{"compound": "monoclinic HfO2", "space_group": "P21/c, No. 14", "system": "niobium-sulfur pair (Nb_{Hf}–S_{O}), charge 0, spin 1/2, on the O site with 3 Hf at a mean 2.08 Å, about C1 symmetry, nucleus: Hf with 7 O at 2.04 to 2.25 Å, 3.35 Å from the atom with the most spin", "method": "HSE", "remark": "hardly checked against measurements for such a metal; the isotropic part lacks core polarization", "isotropic hyperfine coupling constant of ¹⁷⁷Hf [MHz]": 15.5, "¹⁷⁷Hf anisotropic hyperfine parameter b (A∥ = a + 2b) [MHz]": -0.37}